Computed values

* amorphous-state HfOF2, reaction Hf(py)* + pyridine(g) → Hf(py)2* (py = pyridine) at a top Hf atom (originally bonded to 6 F), 1.39 nm² cell: r²SCAN+rVV10 (remark: not checked against measurements; a state may be metastable; one site of one small amorphous model) energy of reaction for ligand uptake -1.86 eV